We ran r²SCAN on a (110)-oriented surface of FeGeO₃ clinopyroxene [No. 15] (13.0-Å-thick slab) and found that its mean distance to the nearest neighbour is 1.796 Å, its distance between the film's outermost nuclei is 12.84 Å and its shortest distance between two atoms is 1.716 Å.
We ran r²SCAN on the neutral point defect Ti_Mo in Ti-Mo-Cu compound Ti₅MoCu₂ [No. 139] (32 atoms/cell) and found that its density of states within about 0.4 eV of the Fermi level is 1.257 states/eV per atom.
We ran GGA-PBEsol on a (010)-oriented surface of Sr₂ScZrO₆ (strontium scandium zirconium oxide) [No. 14] (5.8-Å-thick slab) and found that its calculated band gap is 0.00 eV.
We ran r²SCAN+SOC on TiVMo₂N₄ (titanium vanadium molybdenum nitride) [No. 156] (remark: doubtful: it includes the strain energy of another functional's geometry) and found that its formation energy is -0.97 eV/atom.
When the neutral point defect V_Hf (14-fold site) in Hf₂Zr₂O (hafnium zirconium oxide) [No. 123] (40 atoms/cell) is calculated with HSE, the density of states within about 0.4 eV of the Fermi level is 0.625 states/eV per atom.
We ran r²SCAN on vanadium on the chromium site in CrN₂ (chromium nitride) [No. 194] (1/18 substitution) and found that its calculated widest gap near the Fermi level is 0.647 eV and its calculated gap between filled and empty levels is 0.000 eV.
When the neutral point defect V_In (site 2 of 2) in In₂Ga₅Sb₇ (indium gallium antimonide) [No. 160] (42-atom cell, μi = μi(pure element)) is calculated with LDA (remark: doubtful: it includes the strain energy of another functional's geometry), the formation energy is 1.97 eV.
When Cd₃S₂O [No. 9] is calculated with GGA-PBEsol, the volume is 21.2 Å³/atom.